First-principles data

| crystal | theory | remark | result |
|---|---|---|---|
| individual Mn atom on the (110) surface of W | transition-state theory on r²SCAN+rVV10 | this method missed its lab check on barriers | rate per path of hopping in the easiest direction (25 °C) 3.8e+06 s⁻¹; rate per path of hopping in the easiest direction (100 °C) 5.6e+07 s⁻¹; rate per path of hopping in the easiest direction (250 °C) 1.2e+09 s⁻¹; rate per path of hopping in the easiest direction (400 °C) 6.5e+09 s⁻¹ |
| single molybdenum adatom on Ru(0001) whose surface layer is a quarter Co | transition-state theory on RPBE with PBEsol's prefactor | not checked against measurements; the added element's arrangement is assumed | rate per path of hopping in the easiest direction (25 °C) 77 s⁻¹; rate per path of hopping in the easiest direction (100 °C) 10000 s⁻¹; rate per path of hopping in the easiest direction (250 °C) 2.7e+06 s⁻¹; rate per path of hopping in the easiest direction (400 °C) 6e+07 s⁻¹ |
| lone Ir atom adsorbed on Rh(111) with both in-plane lattice constants expanded by 3% | transition-state theory on RPBE with PBEsol's prefactor | not checked against measurements; functionals disagree on its spin | rate per path of hopping in the easiest direction (25 °C) 500000 s⁻¹; rate per path of hopping in the easiest direction (100 °C) 1.2e+07 s⁻¹; rate per path of hopping in the easiest direction (250 °C) 4.2e+08 s⁻¹; rate per path of hopping in the easiest direction (400 °C) 3.1e+09 s⁻¹ |
| a single Mo adatom on one layer of pseudomorphic Ti on Ta(110) | transition-state theory on RPBE with PBEsol's prefactor | not checked against measurements; the added element's arrangement is assumed | rate per path of hopping in the easiest direction (25 °C) 1.8e+06 s⁻¹; rate per path of hopping in the easiest direction (100 °C) 3.6e+07 s⁻¹; rate per path of hopping in the easiest direction (250 °C) 1.1e+09 s⁻¹; rate per path of hopping in the easiest direction (400 °C) 7e+09 s⁻¹ |
| individual Co atom on the (0001) surface of Ti | transition-state theory on RPBE with PBEsol's prefactor | the same calculation in r2SCAN+rVV10 missed its lab check on barriers; functionals disagree on its spin | rate per path of hopping in the easiest direction (25 °C) 5.3e+08 s⁻¹; rate per path of hopping in the easiest direction (100 °C) 3e+09 s⁻¹; rate per path of hopping in the easiest direction (250 °C) 2.2e+10 s⁻¹; rate per path of hopping in the easiest direction (400 °C) 6.5e+10 s⁻¹ |
| lone Co ad-atom directly on MgO(100), with no layer in between | transition-state theory on r²SCAN+rVV10 | this method missed its lab check on barriers; the prefactor is assumed, and may be tenfold off | rate per path of hopping in the easiest direction (25 °C) 110 s⁻¹; rate per path of hopping in the easiest direction (100 °C) 19000 s⁻¹; rate per path of hopping in the easiest direction (250 °C) 8e+06 s⁻¹; rate per path of hopping in the easiest direction (400 °C) 2.4e+08 s⁻¹ |
| individual Cu atom on the (111) surface of Ag | transition-state theory on r²SCAN+rVV10 | this method missed its lab check on barriers | rate per path of hopping in the easiest direction (25 °C) 8.5e+10 s⁻¹ |
| Cu/Ru(2 ML)/Ir(111) (single adatom, pseudomorphic film) | transition-state theory on r²SCAN+rVV10 | not checked against measurements; the program warned about an electronic state; the added element's arrangement is assumed | rate per path of hopping in the easiest direction (25 °C) 1.7e+10 s⁻¹; rate per path of hopping in the easiest direction (100 °C) 4.5e+10 s⁻¹ |
| isolated Cu adatom on the clean, Ti-terminated TiN(111) surface | transition-state theory on RPBE with rev-vdW-DF2's prefactor | the same calculation in r2SCAN+rVV10 missed its lab check on barriers; the program warned about an electronic state; the slab's magnetism may be an artefact; only a scale, as the barrier is under 3 kT | rate per path of hopping in the easiest direction (250 °C) 1.9e+11 s⁻¹; rate per path of hopping in the easiest direction (400 °C) 3.1e+11 s⁻¹ |
| single cobalt adatom on Cu(100) whose surface layer is a quarter In | transition-state theory on r²SCAN+rVV10 | not checked against measurements; the adatom is metastable, as it's lower once it enters or rearranges the surface; the added element's arrangement is assumed | rate per path of hopping in the easiest direction (25 °C) 1400 s⁻¹; rate per path of hopping in the easiest direction (100 °C) 120000 s⁻¹; rate per path of hopping in the easiest direction (250 °C) 1.8e+07 s⁻¹; rate per path of hopping in the easiest direction (400 °C) 2.9e+08 s⁻¹ |
| individual Cu atom on the (0001) surface of Co | transition-state theory on r²SCAN+rVV10 with RPBE's prefactor | this method missed its lab check on barriers; only a scale, as the barrier is under 3 kT | rate per path of hopping in the easiest direction (25 °C) 1.4e+11 s⁻¹; rate per path of hopping in the easiest direction (100 °C) 2.2e+11 s⁻¹; rate per path of hopping in the easiest direction (250 °C) 4e+11 s⁻¹; rate per path of hopping in the easiest direction (400 °C) 5.5e+11 s⁻¹ |
| single Ni adatom on a MoS2 monolayer | transition-state theory on HSE06//r²SCAN+rVV10 with r²SCAN+rVV10's prefactor | the same calculation in r2SCAN+rVV10 missed its lab check on barriers | rate per path of hopping in the easiest direction (25 °C) 0.32 s⁻¹; rate per path of hopping in the easiest direction (100 °C) 150 s⁻¹; rate per path of hopping in the easiest direction (250 °C) 160000 s⁻¹; rate per path of hopping in the easiest direction (400 °C) 7.4e+06 s⁻¹ |